Computed values

Within PBEsol0, ordered CdTe₀.₇₅Se₀.₂₅ [P4̄3m] (remark: doubtful: it includes the strain energy of another functional's geometry) is found to have a mixing energy relative to CdTe and CdSe in the F4̄3m structure of 11.04 meV/atom.
Within rSCAN, Cd2TeSe [P-4m2] (remark: doubtful: it includes the strain energy of another functional's geometry) is found to have a mixing energy relative to CdTe and CdSe in the F4̄3m structure of 15.00 meV/atom.
Within rSCAN, Cd4TeSe3 [P-43m] (remark: doubtful: it includes the strain energy of another functional's geometry) is found to have a mixing energy relative to CdTe and CdSe in the F4̄3m structure of 11.61 meV/atom.